| formula | symmetry | case | theory | remark | result |
|---|---|---|---|---|---|
| molybdenum | Im-3m, #229 | (110) cleavage with S replacing Mo atoms at the fracture plane, S coverage 3.56 atoms nm⁻² or 1 per 4 primitive 1×1 cells, no net cell charge, cleavage through a 2.23 Å interlayer gap | PBEsol on rescaled r2SCAN geometries | the same calculation in r2SCAN missed its lab check | change in the relaxed work of separation per S atom (its segregation energy from the crystal to the new surface, negative if it embrittles) -2.39 eV; relative change in the relaxed work of separation (from the pure crystal's) -22.0 % |
| CH3CHO adsorbed on Ru(10-15) | - | - | r2SCAN+rVV10//rev-vdW-DF2 | the same calculation in rev-vdW-DF2 missed its lab check on binding energies | harmonic free energy of adsorption at 10 Pa (200 °C) -0.76 eV; harmonic free energy of adsorption at 10 Pa (300 °C) -0.48 eV; harmonic free energy of adsorption at 10 Pa (400 °C) -0.21 eV |
| L10 GaTi | - | cell and coordinates from the r²SCAN meta-GGA | PBEsol + Boltzmann transport with a constant relaxation time | the same calculation in r2SCAN missed its lab check on Hall coefficients for a constant mean free path | ordinary weak-field Hall coefficient at 295 K (negative if electron-like) (field along a) -0.829 ×10⁻¹⁰ m³/C; ordinary weak-field Hall coefficient at 295 K (negative if electron-like) (field along c) -1.23 ×10⁻¹⁰ m³/C; ordinary weak-field Hall coefficient at 295 K (negative if electron-like) (averaged over directions) -0.963 ×10⁻¹⁰ m³/C |
| hydrogenated a-Si containing 10 atomic percent hydrogen (represented by H12Si108) | - | reaction Si-Si + H2O → Si-OH + H-Si of one molecule with one Si-Si bond, at one representative 2.34 Å bond, attacked Si coordinated to 4 Si, leaving Si coordinated to 4 Si at 106°, 106° and 109° to that bond | r2SCAN+rVV10 | a learned potential made the glass; other bonds change too; some cells of the glass have a lower form; the highest of 2 saddles; a higher saddle may lie on the way | zero-point correction to the transition-state energy (relative to the free gas and the empty glass) -0.10 eV |